DFT results

Calculations on a (010) slab of monoclinic CMn2ScSi2Y in #8 (7.4 Å thick layer) with optB88-vdW (remark: doubtful: it includes the strain energy of another functional's geometry) yield a surface formation energy of 2.31 J/m^2.
Calculations on a (110) slab of tetragonal O4WZr in #141 (5.2 Å thick layer) with r2SCAN+rVV10 yield a surface formation energy of 1.65 J/m^2.
Calculations on a (010) slab of monoclinic C2La6N in #12 (5.5 Å thick layer) with PET-OMAD-S (machine-learned potential) yield a surface formation energy of 0.76 J/m^2.
With HSE06, we obtain for a (110) slab of monoclinic BaI2O6 in #15 (12.3 Å thick layer) a surface formation energy of 0.25 J/m^2.
Calculations on a (100) slab of tetragonal Ag2GaGeSr in #107 (6.7 Å thick layer) with MACE-MPA-0 (machine-learned potential) yield a surface formation energy of 0.72 J/m^2.
Calculations on a (11-20) slab of rhombohedral AuClCsRb in #160 (7.2 Å thick layer) with r2SCAN yield a surface formation energy of 0.22 J/m^2.
Calculations on a (010) slab of triclinic AuGaTe3 in #2 (19.2 Å thick layer) with BLYP (remark: doubtful: it includes the strain energy of another functional's geometry) yield a surface formation energy of -0.03 J/m^2.
Calculations on a (001) slab of monoclinic BRbS3 in #14 (11.2 Å thick layer) with MACE-MPA-0+D3(BJ) (machine-learned potential) yield a surface formation energy of 0.50 J/m^2.
With PBEsol, we obtain for the (110) surface of Ta3Ru2Al in P4/mmm (4.2 Å film) a surface formation energy of 2.43 J/m^2.
Calculations on a (101) slab of tetragonal Cu5Ta in #123 (5.2 Å thick layer) with MACE-MPA-0 (machine-learned potential) yield a surface formation energy of 1.53 J/m^2.
With SevenNet-0 (machine-learned potential), we obtain for a (100) slab of monoclinic Ir2Ni8Zn in #12 (12.2 Å thick layer) a surface formation energy of 2.66 J/m^2.
With MACE-MPA-0 (machine-learned potential), we obtain for a (0001) slab of hcp elemental barium (10.7 Å thick layer) a surface formation energy of 0.24 J/m^2.